DFT results

(10-11)-oriented HfSnN₂ surface in R3m by r2SCAN+rVV10 (remark: may be polar) => surface energy 0.79 J/m2
Li3CaLuSiN4 in P21/m by r²SCAN => shear modulus 101 GPa, Young's modulus 235 GPa
SnAs₇ in R-3m by r2SCAN+rVV10 => bulk modulus 46 GPa
Ba₂NiNbO₆ in P6₃/mmc by r2SCAN+U => mass that the first step gives off as O2 1.5 %
Rb₂HgH₄ in P2₁/m by HSE => computed band gap 4.22 eV
SnF₂ in Pbcn by HSE => computed band gap 4.01 eV
(110)-oriented Ho₃Ga₅ surface in Cmcm by r²SCAN => surface energy 1.25 J/m2
(100)-oriented NiRuTe₄ surface in P2₁/c by r2SCAN+rVV10 => surface energy 0.79 J/m2
LiRuGaSn in F-43m by r2SCAN+rVV10 => volume 15.2 Å³/atom
KMgBi in P4/nmm, neutral vacant magnesium site, Mg-rich growth conditions by r²SCAN => defect formation energy 2.47 eV
Nb₂CBi₂ in R-3m by r2SCAN+rVV10 => computed band gap 0.00 eV
RuTeS in Pbca by r²SCAN => bulk modulus 139 GPa
Ru₈Al₁₆H in Pmm2, non-spin-polarized by r²SCAN => energy of formation -0.68 eV/atom
Ti₄V₂NiPd in Pmmm by r²SCAN => shear modulus 60 GPa, Young's modulus 158 GPa
MnGaN₂ in I-42d by r²SCAN => density 5.53 g/cm³, energy above competing phases 192 meV/atom, cohesive energy 4.34 eV/atom
Nb₅Tl₂Te₂ in I4/mmm by GGA-PBEsol => density 9.47 g/cm³, states at Fermi level 0.94 per eV per atom